Calculated properties

Calculations on N₂NbTi (P4/mmm) (-2.4% biaxial strain in the (001) plane) with PBE yield a DOS within ~0.2 eV of E_F of 0.434 states/eV per atom and an average v_F of 7.945 10⁵ m/s.
With LDA, we obtain for HfS₆SnTa (P3m1) (at 3 GPa) a DOS within ~0.2 eV of E_F of 0.251 states/eV per atom.
With LAK, we obtain for Ga₃NiY (Cmmm) (remark: doubtful) a DOS within ~0.2 eV of E_F of 0.544 states/eV per atom.
With vdW-DF-C09, we obtain for BiCuCoSn (P3m1) a DOS within ~0.2 eV of E_F of 0.663 states/eV per atom and an average v_F of 4.619 10⁵ m/s.
Calculations on Nb₃Zr (Cmmm) with LAK yield a DOS within ~0.2 eV of E_F of 1.440 states/eV per atom and an average v_F of 3.846 10⁵ m/s.
Calculations on NbScSn₄ (I422) (+0.75% biaxial strain in the (110) plane) with optB88-vdW yield a DOS within ~0.2 eV of E_F of 0.733 states/eV per atom.
Calculations on tungsten digermanide (I4/mmm) (+1.5% uniaxial strain along [001]) with PW91 yield a DOS within ~0.2 eV of E_F of 0.307 states/eV per atom and an average v_F of 4.791 10⁵ m/s.
With rVV10, we obtain for MnNi (R3̄m) (remark: not the ground state; doubtful) a DOS within ~0.2 eV of E_F of 1.798 states/eV per atom and an average v_F of 2.617 10⁵ m/s.